Computed values

At the hybrid DFT (HSE06) level, a Ge vacancy near the interface of SiO2 on Ge(001) (3.4 Å into the Ge from interface 1, at a site bonded to 4 Ge) (remark: one site in one model; not converged with the cell's size; this method missed its lab check) shows a U_eff = E(q+1) + E(q−1) − 2E(q) at q = -2 of 0.62 eV and a U_eff = E(q+1) + E(q−1) − 2E(q) at q = -3 of 0.27 eV.
According to RPBE//r²SCAN+rVV10, the reaction AlI2* + F* → Al vacancy + AlFI2(g) at a top Al atom (originally bonded to 5 F) on α-AlF3(11-20) surface (1.39 nm² supercell) (remark: not checked against measurements; a state may be metastable) has an etch product desorption energy of 0.97 eV.
According to TASK on r²SCAN+rVV10 geometries, a shorted FeCAP made of (001)-oriented Pca21 Hf0.5Zr0.5O2 and W(110) electrodes (8 cation layers, chemically ordered alloy, body-centered cubic W strained into lattice match with the film, sharp-interface monodomain model, P relative to Fm-3m fluorite, top-interface F excess of 1/2 per terminating cation, polarized from bottom to top) (remark: not checked against measurements) has an out-of-plane E-field in the film (negative if depolarizing) of 3.5 MV/cm.
At the hybrid DFT (HSE06) level, the Ca–Mn complex (Ca_Ga–Mn_Ga) in wurtzite gallium(III) nitride (P6_3mc, #186) (charge +1, spin 1, about Cs symmetry, nucleus: Ga with 4 N at 1.91 to 2.02 Å, 3.25 Å from the atom with the most spin, mean of 2 alike) (remark: the isotropic part lacks core polarization) shows an A_iso(⁶⁹Ga) of 24.6 MHz and a Ga-69 dipolar hyperfine constant A_dip (A∥ = A_iso + 2A_dip) of 2.05 MHz.
At the TASK level, interstitial oxygen near the interface of SiO2 with Si0.75Ge0.25(001) pseudomorphically strained to Si (d = 1.7 Å from interface 1 into Si0.75Ge0.25, q = +2: 3 Si neighbours, q = 0: 2 Si neighbours) (remark: one site in one model; shallow levels aren't counted) shows a stable charge from the valence band maximum to the conduction band minimum of Si0.75Ge0.25 of 0.00 e.
At the HSE06+D3(BJ)//r²SCAN+rVV10 level, a 6-atom Ti cluster on monolayer MoSe2 (unreacted with the surface) (remark: the same calculation in r2SCAN+rVV10 missed its lab check; rests on an intact structure that is metastable against reacting with the surface; the program warned about an electronic state) shows a flat-lying to heaped or upright conversion energy of -0.36 eV.
At the r²SCAN molecular dynamics level, the recoil ejection of HfF4 from the surface of fluorinated monoclinic HfO2(-111), with 18.3 F per nm², then modified (O replaced by 2 F: 2.3 per nm²) (collective kick of the HfF4 unit (shared ligands in) along the surface normal, outward, 3 Hf–F and 2 F–Hf bonds to the surface, Hf at −1.52 Å relative to the highest atom, 1.31 nm² cell, 0 K, one 10.42 eV trajectory) (remark: may be off, as the trajectory didn't conserve energy well) shows a restoring force on the HfF4 group at t = 286.74 fs of 3.42 eV/Å, a restoring force on the HfF4 group at t = 398.74 fs of -0.53 eV/Å and a restoring force on the HfF4 group at t = 436.27 fs of -2.22 eV/Å.
According to HSE06 ΔSCF on r²SCAN+rVV10 geometries, a surface O atom (bonded to H and Si, and to B of the adsorbate; donating an H bond to O; level with the adsorbate-free surface's top heavy atom) beside intact adsorbed BMe3 on Si(100)-(2×1), with one OH and one H on each dimer, and every OH on the same side of the row (coverage 0.85 per nm²) (remark: its lab check passed, but had no case like this; the surface is metastable, as it has a lower form) has a binding energy Eb of the oxygen 1s level with respect to the vacuum level of the surface without adsorbates (calibrated to one measured line) of 537.11 eV.
At the HSE06 ΔSCF on r²SCAN+rVV10 geometries level, a Si atom (in Cl5Si2; bonded to 2 Cl and Si, and to O of the surface) of reacted Si2Cl6 (split into Cl5Si2 (on O) and Cl (on Zn)) on ZnO(0001) (wurtzite, hydroxylated, 5.6 bridging OH/nm²) (adsorbed at an areal density of 0.92/nm²) (remark: its lab check passed, but had no case like this; the slab has an unscreened polarization field; the slab's own field lowers the top's lines by roughly 0.2 eV against the substrate's; other products may be lower) shows a binding energy Eb of the silicon 2p3/2 level with respect to the vacuum level of the surface without adsorbates (calibrated to one measured line) of 105.79 eV.
According to DD-RSH-CAM, an Ir substitutional on Zn (Ir_Zn) in zinc-blende ZnTe (remark: a charge may not be stable) has a highest stable charge state of 2 e and a lowest stable net charge of -2 e.
According to HISS, C adatom over second-layer C, dangling bond backed by three Si, near the SiO2 interface on polar 4H-SiC (0.5 Å into the amorphous SiO2 from interface 1, the Si face, (0001), of 4H-SiC against SiO2, total charge 0, reaction: C• + H2 → C-H + H) (remark: one path at one site in one model; the same calculation in HSE06 missed its lab check) has a total-energy change from separated reactants to separated products of -0.17 eV.
According to DFT (r2SCAN), an O atom (bonded to 3 Ga; 2.87 Å from the defect) at an O vacancy holding two H (charge 0; as two H on metals; the missing O was bonded to 3 Ga; nearest metals Ga at 1.7 Å, Ga at 2.1 Å, Ga at 2.9 Å, Ga at 3.2 Å and Ga at 3.5 Å) in am-Ga2O3 (remark: not checked against measurements; a learned potential made the glass; with the core hole its sign may differ) has an initial-state chemical shift of the O 1s binding energy from its mean in the defect-free film of 0.42 eV and an initial-state O 1s core-level binding energy shift relative to the same atom in the defect-free structure of 0.07 eV.